DFT results

formula, case, method, remark, length of the shortest adsorbate-to-surface O-Ta bond [Å]
"SiMe3(OMe) adsorbed on bare θ-TaN(0001), ending in Ta", "coverage 1.12 × 10¹⁴ cm⁻², molecular state", vdW-DF2, "the surface is metastable, as it has a lower form; at best metastable, as a reacted form is lower in r2SCAN+rVV10", 2.49